Relaxed structures from a DFT study of the reaction Mo((CH3)3CN)2(N(CH3)2)2* → Mo((CH3)3CN)2(CH3NCH2)(N(CH3)2)* + H* on Si-terminated tetragonal MoSi2(112) precovered with 4.8 CH3 per nm²

They can include metastable forms and reference structures, such as a clean host or a free molecule. Learned potentials proposed many of the starting structures, and made any amorphous part.

A slab (C8H24Mo32Si80), relaxed in rev-vdW-DF2 with the first 64 atoms held:
144
Lattice="12.8556 0 0 -0.0108 12.8556 0 0 0 32.5" pbc="T T F"
Si 0.033 0.033 6
Si 6.461 0.033 6
Si 3.244 3.247 6
Si 9.672 3.247 6
Si 0.028 6.461 6
Si 6.456 6.461 6
Si 3.239 9.675 6
Si 9.667 9.675 6
Si 4.03 0.817 6.672
Si 10.458 0.817 6.672
Si 0.814 4.031 6.672
Si 7.242 4.031 6.672
Si 4.025 7.245 6.672
Si 10.453 7.245 6.672
Si 0.808 10.459 6.672
Si 7.236 10.459 6.672
Mo 1.63 1.631 7.321
Mo 8.058 1.631 7.321
Mo 4.841 4.845 7.321
Mo 11.269 4.845 7.321
Mo 1.624 8.059 7.321
Mo 8.052 8.059 7.321
Mo 4.836 11.273 7.321
Mo 11.263 11.273 7.321
Si 5.657 2.445 7.968
Si 12.085 2.445 7.968
Si 2.44 5.659 7.968
Si 8.868 5.659 7.968
Si 5.652 8.873 7.968
Si 12.079 8.873 7.968
Si 2.435 12.087 7.968
Si 8.863 12.087 7.968
Si 0.015 0.015 8.641
Si 6.443 0.015 8.641
Si 3.226 3.229 8.641
Si 9.654 3.229 8.641
Si 0.01 6.443 8.641
Si 6.438 6.443 8.641
Si 3.221 9.657 8.641
Si 9.649 9.657 8.641
Mo 4.042 0.829 9.289
Mo 10.47 0.829 9.289
Mo 0.826 4.043 9.289
Mo 7.253 4.043 9.289
Mo 4.037 7.257 9.289
Mo 10.465 7.257 9.289
Mo 0.82 10.471 9.289
Mo 7.248 10.471 9.289
Si 1.642 1.643 9.937
Si 8.069 1.643 9.937
Si 4.853 4.857 9.937
Si 11.281 4.857 9.937
Si 1.636 8.071 9.937
Si 8.064 8.071 9.937
Si 4.847 11.285 9.937
Si 11.275 11.285 9.937
Si 5.639 2.427 10.609
Si 12.066 2.427 10.609
Si 2.422 5.641 10.609
Si 8.85 5.641 10.609
Si 5.633 8.855 10.609
Si 12.061 8.855 10.609
Si 2.417 12.069 10.609
Si 8.845 12.069 10.609
Mo 6.432 6.438 11.246
Mo 0.015 6.451 11.232
Mo 9.647 9.655 11.247
Mo 0.01 0.021 11.25
Mo 6.437 0.012 11.252
Mo 3.226 3.23 11.251
Mo 9.661 3.23 11.25
Mo 3.213 9.652 11.26
Si 0.859 4.003 11.843
Si 4.017 0.813 11.875
Si 10.454 0.812 11.872
Si 7.229 4.026 11.869
Si 4.01 7.25 11.884
Si 10.477 7.247 11.892
Si 0.807 10.444 11.887
Si 7.228 10.455 11.873
Si 11.195 4.873 12.63
Si 1.585 8.023 12.71
Si 1.641 1.645 12.792
Si 8.065 1.644 12.775
Si 4.847 4.853 12.763
Si 8.063 8.073 12.755
Si 4.838 11.281 12.789
Si 11.267 11.273 12.753
Mo 5.633 2.416 13.12
Mo 8.831 5.632 13.124
Mo 5.633 8.847 13.121
Mo 12.04 8.845 13.143
Mo 2.404 12.064 13.122
Mo 8.834 12.063 13.124
Mo 12.031 2.419 13.151
Mo 2.424 5.639 13.154
Si 0.027 0.06 13.824
Si 6.462 0.052 13.84
Si 9.662 3.278 13.84
Si 6.481 6.473 13.821
Si 3.235 9.68 13.836
Si 9.66 9.704 13.836
Si 3.259 3.293 13.865
Si 0.346 4.421 14.146
Si 0.231 6.827 14.446
Si 3.937 0.848 14.48
Si 10.345 0.81 14.485
Si 7.191 3.977 14.479
Si 4.083 7.161 14.5
Si 10.342 7.266 14.483
Si 7.171 10.441 14.488
Si 0.662 10.526 14.507
C 0.685 7.03 16.294
C 3.912 0.797 16.385
C 10.341 0.817 16.389
C 7.174 3.979 16.384
C 4.222 7.148 16.41
C 10.086 7.273 16.378
H 1.555 7.696 16.373
C 7.154 10.437 16.393
C 0.663 10.663 16.412
H 9.001 7.333 16.561
H 2.897 1.032 16.741
H 9.322 1.035 16.747
H 6.171 4.267 16.737
H 0.962 6.061 16.738
H 5.272 7.301 16.702
H 6.131 10.646 16.748
H 1.24 11.54 16.74
H 4.158 12.637 16.727
H 4.622 1.516 16.82
H 11.038 1.563 16.798
H 7.383 2.961 16.751
H 7.917 4.673 16.802
H 3.865 6.192 16.821
H 10.449 6.331 16.816
H 7.441 9.439 16.761
H 12.479 10.764 16.764
H 7.842 11.187 16.81
H 10.612 12.673 16.757
H 12.718 7.468 16.874
H 3.627 7.961 16.853
H 10.581 8.121 16.875
H 1.089 9.762 16.875
